Computed values

| formula | symmetry | system | theory | remark | result |
|---|---|---|---|---|---|
| D022 Pd3V | #139 | -2% biaxial strain in the (001) plane | MACE-MPA-0 (machine-learned potential) | - | energy relative to the unstrained cell 9.188 meV/atom; mean in-plane stress, positive in tension -5.231 GPa |
| 2H-zinc selenide | - | -1.5% biaxial strain in the (10-10) plane | DFT (r2SCAN) | - | energy relative to the unstrained cell 3.848 meV/atom; mean in-plane stress, positive in tension -1.825 GPa |
| cadmium tin arsenide (CdSnAs2) | #115 | +2.4% biaxial strain in the (001) plane | DFT-PBEsol | - | energy relative to the unstrained cell 5.974 meV/atom; mean in-plane stress, positive in tension 1.407 GPa |
| Al2AsIn3Sb4 | #160 | -1% biaxial strain in the (0001) plane | BEEF-vdW | - | energy relative to the unstrained cell 1.899 meV/atom; mean in-plane stress, positive in tension -0.931 GPa |
| CdHg5S2Se4 | P1 | -1% biaxial strain in the (001) plane | DFT-PBEsol | - | energy relative to the unstrained cell 1.319 meV/atom; mean in-plane stress, positive in tension -0.771 GPa |
| akimotoite (magnesium metasilicate) | - | +1.5% uniaxial strain along [1-100], other dimensions held | PET-MAD-S 1.6 (machine-learned potential) | - | energy relative to the unstrained cell 2.706 meV/atom; uniaxial stress, positive in tension 6.487 GPa |
| Mg2AgZn2Hg | C2/m | +0.75% biaxial strain in the (001) plane | DFT (r2SCAN) | doubtful | energy relative to the unstrained cell 0.983 meV/atom |
| zinc-blende GaN | F-43m | -0.8% biaxial strain in the (001) plane | CHGNet 0.3.0 (machine-learned potential) | - | energy relative to the unstrained cell 1.010 meV/atom; mean in-plane stress, positive in tension -1.540 GPa |
| HfMgN4Sc2 | #10 | +3% uniaxial strain along [100] | PET-OMAD-S (machine-learned potential) | - | energy relative to the unstrained cell 11.13 meV/atom; uniaxial stress, positive in tension 10.47 GPa |
| BiMoN3 | #63 | -2% biaxial strain in the (001) plane | DFT (r2SCAN) | - | energy relative to the unstrained cell 8.643 meV/atom; mean in-plane stress, positive in tension -5.096 GPa |
| LiLuNiSn | #216 | -2% biaxial strain in the (001) plane | DFT (LDA) | - | energy relative to the unstrained cell 8.172 meV/atom; mean in-plane stress, positive in tension -4.338 GPa |
| Al2AsP | #156 | +1.5% uniaxial strain along [0001] | DFT-PBEsol | - | energy relative to the unstrained cell 2.136 meV/atom; uniaxial stress, positive in tension 2.127 GPa |
| In3GaAlN5 | R3m | +3% biaxial strain in the (10-10) plane, other dimensions held | PET-OMat-S (machine-learned potential) | - | energy relative to the unstrained cell 24.76 meV/atom; mean in-plane stress, positive in tension 8.805 GPa |
| GeMoN4Na2 | #82 | +0.8% uniaxial strain along [001] | PET-OMat-S+D3(BJ) (machine-learned potential) | - | energy relative to the unstrained cell 0.163 meV/atom; uniaxial stress, positive in tension 0.480 GPa |
| Ag2Al2La | #139 | -1.5% biaxial strain in the (110) plane | PET-MAD-S 1.6 (machine-learned potential) | doubtful: it relaxed to a cell whose proportions differ from the given one's by over 8% | energy relative to the unstrained cell 3.621 meV/atom; mean in-plane stress, positive in tension -1.734 GPa |
| 2H-CuO2Sc | #194 | +1.12% shear strain between [0001] and [11-20] | rigid-ion Morse (force field) | - | energy relative to the unstrained cell -0.046 meV/atom; shear stress -0.103 GPa |